Simulation summary

- rhombohedral Au1 B6 C6 Li5 in R-3m: r2SCAN formation energy -0.3 eV per atom
- hexagonal VS (vanadium monosulfide) in P63/mmc, temperature: 300: r2SCAN (remark: without scattering by spins) lattice thermal conductivity along the most conductive direction at room temperature (BTE, r2SCAN) 26.65 W/(m K), isotropic average of the lattice thermal conductivity tensor at room temperature without isotopic disorder (phonon Boltzmann equation, r2SCAN meta-GGA) 23.05 W/(m K), lattice thermal conductivity along the a axis at room temperature from the Boltzmann transport equation with r2SCAN 21.10 W/(m K), lattice thermal conductivity along the b axis at room temperature (BTE, r2SCAN) 21.10 W/(m K), lattice thermal conductivity κL in the c direction at room temperature from the phonon BTE with the r2SCAN functional 26.65 W/(m K)
- rhombohedral potassium tantalum oxide KTaO2 in R3m: r2SCAN compression modulus 160 GPa
- CdCoFe4O8 in F-43m, temperature: 300, grain: 50: Boltzmann equation in PET-OMat, on a structure that the potential relaxed and DFT didn't average lattice thermal conductivity at room temperature from the Boltzmann transport equation with a machine-learned potential 8.71 W/(m K), lattice thermal conductivity along the most conductive direction at room temperature from the Boltzmann transport equation with a machine-learned potential 8.71 W/(m K), smallest principal value of the MLIP-based BTE lattice thermal conductivity tensor at room temperature 8.71 W/(m K), anisotropy factor κ_lat(max)/κ_lat(min) at room temperature from the BTE with MLIP force constants 1.00, MLIP-BTE average κ_lat at room temperature with no isotope scattering 8.77 W/(m K), MLIP-BTE average phonon linewidth normalized by frequency at room temperature 1.97 %
- monoclinic Ge1 Hg1 Rb2 Te6 Zn2 in C2/c: HSE06 theoretical minimum direct band gap 0.97 eV
- trigonal Ba1 Cu2 Ge1 Se4 in P3121: strained cells' stresses (r²SCAN+rVV10) longitudinal elastic modulus (AMSET input) 90 GPa
- B8 beryllium selenide: r²SCAN+rVV10 shear modulus μ 24 GPa, tensile modulus 67 GPa
- Be3PoTe2 in P3m1: r²SCAN+rVV10 calculated density 5.83 g cm⁻³, E_hull (compound itself excluded from the hull) 5 meV atom⁻¹, atomization energy per atom 3.52 eV per atom
- Nb2RuB2 in P4/mnc: r2SCAN resistivity ρ at 300 K 66 μΩ·cm
- Mg2HfTiO6 in R3: r2SCAN shear modulus μ 87 GPa, tensile modulus 222 GPa
- tetragonal Cd1 Ge1 Rb2 Te4 in I-42m: HSE06 formation energy -0.7 eV per atom
- hexagonal intermetallic OsBe in P-6m2: r2SCAN compression modulus 260 GPa